| Crystal | System | Method | Seebeck coefficient with 10²¹ holes per cm³ at 600 K by AMSET [μV/K] | Peak power factor with holes at 600 K by AMSET along the best axis [μW/(cm K²)] | Ratio of the best axis's peak power factor with holes at 600 K by AMSET to the worst axis's at that doping |
|---|---|---|---|---|---|
| 3R-CuRhO₂ | temperature: 600, bands: hse06, carriers: holes, doping: 21 | AMSET (r2SCAN's bands fitted to HSE06's, with spin-orbit coupling) | 241 | 101.5 | 6.9 |